Computed values

Task: estimate the a collision-limit estimate on ωB97M-V//PBE0-D3(BJ) result for the gas-phase reaction Mo(CF3)F5 → MoF5 + CF3 (remark: not checked against measurements).
Answer: log10 of an upper bound on the high-pressure rate constant in s⁻¹ (200 °C) 11.2 and log10 of an upper bound on the high-pressure rate constant in s⁻¹ (300 °C) 12.7

Task: estimate the a collision-limit estimate on ωB97M(2)//PBE0-D3(BJ) result for the gas-phase reaction Sr(dmae)2 → Sr(dmae) + dmae (dmae: 2-dimethylaminoethoxo) (remark: not checked against measurements).
Answer: log10 of an upper bound on the high-pressure rate constant in s⁻¹ (200 °C) -26.6, log10 of an upper bound on the high-pressure rate constant in s⁻¹ (300 °C) -18.3 and log10 of an upper bound on the high-pressure rate constant in s⁻¹ (400 °C) -12.5